crystal, symmetry, system, theory, average Mössbauer isomer shift with respect to the iridium-189 source [mm/s]
Os4Al13, C2/m, 189Os Mössbauer spectroscopy, r2SCAN meta-GGA, -0.12
Tm4Os7Ge6, Im-3m, 189Os Mössbauer spectrum, r2SCAN meta-GGA, 0.06
NbOsB, Pbam, 189Os Mössbauer spectroscopy, r2SCAN meta-GGA, -0.26
Er4Os7Ge6, Im-3m, 189Os Mössbauer spectrum, r2SCAN meta-GGA, 0.08